DFT results

Crystal; Case; Functional; Remark; Result
loss of one I atom from adsorbed SiI3CH3 to the surface, forming SiI2CH3* and I*, on Si-terminated TiSi2 (C54) (111); -; optB88-vdW//rev-vdW-DF2; not checked against measurements; reaction energy (each species adsorbed separately) -0.96 eV
solid W(C4H6)3 (C4H6 has SMILES C=CC=C); hypothetical P63/m molecular crystal with the packing of its Mo counterpart, primitive cell with Z = 2, disorder represented by an ordered model; rev-vdW-DF2; "this method missed its lab check on differences between like compounds; this functional's sublimation energies depend on the pseudopotentials"; "static sublimation energy (no vibrations) 95.6 kJ/mol; sublimation enthalpy at 298 K 90.8 kJ/mol; energy to separate the crystal into unrelaxed molecules 96.5 kJ/mol; energy change of a free molecule on relaxing from its shape in the crystal -0.9 kJ/mol"
rearranged form of α-cristobalite SiO2(101) with NH2; recoil ejection of H from the surface, kick along the outward normal to the H atom, which has 1 H-N bond to the surface and is outermost, 1.63 nm² cell at 0 K; HSE06 on r²SCAN geometries; not checked against measurements; frozen-atom removal energy (to take neutral H far away with every atom frozen) 5.17 eV
Al_i in amorphous La2Si2O7; cell average, taking the minimum-energy configuration from each cell; r²SCAN+rVV10 on r²SCAN geometries; "not checked against measurements; a learned potential made the glass"; transition level above valence band (+3/+1) 3.58 eV
SiH(NMe2)3 adsorbed on TiN(111), with a full layer of O in the places of the next N, and H on one O in three; adsorbed without dissociation, 1.08/nm²; vdW-DF2; "not checked against measurements; an idealized termination"; adsorption energy (negative if bound) -0.96 eV
adsorbate-free Rh(111); reaction TiCl4 → TiCl3* + Cl* (dissociative adsorption), 0.99 nm² supercell; r²SCAN+rVV10; "not checked against measurements; r2SCAN+rVV10's magnetism here may be an artefact"; "adsorption energy before reaction (negative if bound) -2.97 eV; reaction energy (from the separated reactants to the product) -3.00 eV"
peroxide center from intrinsic hole trapping (q = +2) in amorphous indium-gallium-zinc oxide with a metal atom ratio of 1:2:1; within a few Å of an O atom contributing to the VBM, initially threefold coordinated by Zn (1.89, 1.92, 1.94 Å), electron chemical potential at the CBM, perfect film as reference; HSE06 (relaxed in HSE06); "a learned potential made the glass; not checked against measurements, and a related check on crystals missed; one site in one model; includes a lasting rearrangement of the glass"; formation energy (charge +2) 4.11 eV
H_i defect in amorphous In-Ga-Zn oxide, cation ratio In:Ga:Zn = 1:4:1; q = +1, hydroxyl with O–Ga = 1.94 Å and O–Zn = 2.00 Å, next O at 1.76 Å from H; DFT (r2SCAN); "a learned potential made the glass; this method's wavenumbers just missed their lab check"; "harmonic O-H stretch wavenumber 3296 cm-1; O-H bond length 0.985 Å; Bader charge of H 0.62 e"
the gas-phase ligand exchange MoO2Cl2 + AlH(CH3)2 → MoH(O)2Cl + Al(CH3)2Cl; -; ωB97X-D3(BJ); -; "reaction entropy at 298 K and 1 bar 8.6 J/(mol K); zero-point contribution to the reaction enthalpy 2.8 kJ/mol"
H adatom on Ir(111) precovered with 3.9 CH3C per nm²; supercell area of 1.03 nm²; rev-vdW-DF2; this method missed its lab check on clean surfaces; "formation energy (against H2(g)) -0.46 eV; change in adsorption energy from the clean surface (positive if weaker) 0.04 eV"
Si; (C_Si + N_i) complex, charge 0, spin 1/2, about C1 symmetry, nucleus: Si with 4 Si at 2.35 to 2.37 Å, 5.09 Å from the atom with the most spin; r²SCAN on HSE06 geometries; -; net spin on the atom (in its Voronoi cell) 0.019 electrons
gas-phase dissociation ZrMeCl → ZrCl + CH3; -; ωB97M-V//ωB97X-D3(BJ); "not checked against measurements; a ground state's spin is unsure"; bond dissociation energy at 0 K 3.12 eV
bond scission in CH3C(CH3)N* yielding CH3C(CH2)N* + H* on hexagonal MoSi2(10-11) terminated by Si atoms; -; RPBE//rev-vdW-DF2; not checked against measurements; reaction energy (each species adsorbed separately) 0.34 eV
sapphire (Al2O3); (F_O + H_i) complex, charge state -2; DFT (r2SCAN); such values missed their lab check; "initial-state O 1s binding-energy shift from the perfect crystal (one atom 2.4 Å from the defect's centre, the lower in value of 2 sorts there) -1.02 eV; initial-state O 1s binding-energy shift from the perfect crystal (one atom 2.4 Å from the defect's centre, the higher in value of 2 sorts there) -0.80 eV; initial-state O 1s binding-energy shift from the perfect crystal (one atom 2.7 Å from the defect's centre) -1.20 eV; initial-state O 1s binding-energy shift from the perfect crystal (one atom 2.8 Å from the defect's centre, the lower in value of 2 sorts there) -1.08 eV; initial-state O 1s binding-energy shift from the perfect crystal (one atom 2.8 Å from the defect's centre, the higher in value of 2 sorts there) -0.71 eV; initial-state O 1s binding-energy shift from the perfect crystal (one atom 2.9 Å from the defect's centre) -1.69 eV"
CH3C(CH)C(CH)CH3 adsorbed on Ru(10-11); -; rev-vdW-DF2; -; "net Bader charge on the adsorbate -0.76 e; work function change on adsorption (one adsorbate per 0.93 nm²) -0.95 eV; highest harmonic wavenumber of the adsorbate 3020 cm-1"
Gd,F-codoped monoclinic Hf0.5Zr0.5O2 (P21/c) with Gd on 3.12% of cation sites and F on 1.56% of anion sites; no applied stress, one SQS realization with cell contents Zr16Hf15GdO63F; r²SCAN+rVV10; -; "mean Bader charge of Gd 2.21 e; mean Bader charge of Hf 2.72 e; mean Bader charge of Zr 2.68 e; mean Bader charge of O -1.35 e; mean Bader charge of F -0.80 e"